Simulation summary

Task: estimate the BEEF-vdW on rev-vdW-DF2 geometries result for an ordered monolayer of the alcohol C18H38O (R-OH → RO* + H*, R = octadecyl, H* on a surface anion) on bare monoclinic WO₃(001) substrate (1.84 molecules per nm², 1 per cell) (remark: this kind of calculation missed its lab check; such changes were mostly too negative; protons moved, so the layer isn't quite the equation's product).
Answer: vacuum level shift ΔE_vac on coating, excluding band bending -1.17 eV

Task: estimate the r²SCAN+rVV10 on rev-vdW-DF2 geometries result for an ordered monolayer of the carboxylic acid C5H10O2 (R-COOH → RCOO* + ½ H2, R = butyl) on (0001) face of bare ruthenium (4.54 molecules per nm², 2 per cell) (remark: this kind of calculation missed its lab check; such changes were mostly too negative).
Answer: work-function modification Δϕ due to the coating -1.58 eV

Task: estimate the optB88-vdW on rev-vdW-DF2 geometries result for an ordered monolayer of the aminosilane C15H35NOSi (O-H* + R-SiMe2(NMe2) → O-SiMe2R* + HNMe2, R = 11-hydroxyundecyl) on (101) surface of α-cristobalite SiO₂ with a single-silanol density of 4.9 nm⁻² (2.45 molecules per nm², 2 per cell) (remark: this kind of calculation missed its lab check; such changes were mostly too negative).
Answer: vacuum level shift ΔE_vac on coating, excluding band bending -0.53 eV

Q: What does BEEF-vdW on rev-vdW-DF2 geometries give for an ordered monolayer of the thiol C12H10S (R-SH → RS* + ½ H2, R = biphenyl-4-yl) on (110) face of bare tungsten (4.72 molecules per nm², 2 per cell) (remark: this kind of calculation missed its lab check; such changes were mostly too negative)?
A: The work-function modification Δϕ due to the coating is -1.84 eV.

Task: estimate the BEEF-vdW on rev-vdW-DF2 geometries result for an ordered monolayer of the sulfonic acid C8H18O3S (R-SO3H → RSO3* + H*, R = octyl, H* on a surface anion) on bare monoclinic ZrO2(-111) (4.51 molecules per nm², 2 per cell) (remark: this kind of calculation missed its lab check; such changes were mostly too negative).
Answer: vacuum level shift ΔE_vac on coating, excluding band bending -0.35 eV

Task: estimate the optB88-vdW on rev-vdW-DF2 geometries result for an ordered monolayer of the carboxylic acid C13H26O2 (R-COOH → RCOO* + ½ H2, R = dodecyl) on bare Ag(111) (4.63 molecules per nm², 1 per cell) (remark: this kind of calculation missed its lab check; such changes were mostly too negative; noisy by about 0.05 eV).
Answer: work-function modification Δϕ due to the coating -0.61 eV

Task: estimate the r²SCAN+rVV10 on rev-vdW-DF2 geometries result for an ordered monolayer of the sulfonic acid C8H18O3S (R-SO3H → RSO3* + H*, R = octyl, H* on a surface anion) on adsorbate-free anatase TiO₂(101) (3.45 molecules per nm², 2 per cell) (remark: this kind of calculation missed its lab check; such changes were mostly too negative).
Answer: vacuum level shift ΔE_vac on coating, excluding band bending -0.80 eV

Q: What does BEEF-vdW on rev-vdW-DF2 geometries give for an ordered monolayer of the phosphonic acid C12H27O3P (R-PO(OH)2 → RPO3H* + ½ H2, R = dodecyl) on (111) face of bare rhodium (4.02 molecules per nm², 1 per cell) (remark: this kind of calculation missed its lab check; such changes were mostly too negative)?
A: The work-function modification Δϕ due to the coating is -1.68 eV.

Task: estimate the rev-vdW-DF2 result for an ordered monolayer of the phosphonic acid C4H11O3P (R-PO(OH)2 → RPO3H* + ½ H2, R = butyl) on (110) face of bare molybdenum (4.09 molecules per nm², 2 per cell) (remark: this kind of calculation missed its lab check; such changes were mostly too negative).
Answer: work-function modification Δϕ due to the coating -2.62 eV

Task: estimate the BEEF-vdW on rev-vdW-DF2 geometries result for an ordered monolayer of the thiol C18H38S (R-SH → RS* + ½ H2, R = octadecyl) on (111) face of bare platinum (3.75 molecules per nm², 1 per cell) (remark: this kind of calculation missed its lab check; such changes were mostly too negative).
Answer: work-function modification Δϕ due to the coating -1.93 eV

Q: What does BEEF-vdW on rev-vdW-DF2 geometries give for an ordered monolayer of the alkyne C20H38 (Si-H* + R-C≡CH → Si-CH=CHR*, R = octadecyl) on H/Si(111) (1 ML, on-top sites) (5.21 molecules per nm², 2 per cell) (remark: this kind of calculation missed its lab check; such changes were mostly too negative)?
A: The vacuum level shift ΔE_vac on coating, excluding band bending is -1.15 eV.

Q: What does optB88-vdW on rev-vdW-DF2 geometries give for an ordered monolayer of the thiol C4H10S (R-SH → RS* + ½ H2, R = butyl) on (111) face of bare iridium (3.93 molecules per nm², 1 per cell) (remark: this kind of calculation missed its lab check; such changes were mostly too negative; noisy by about 0.05 eV)?
A: The work-function modification Δϕ due to the coating is -1.95 eV.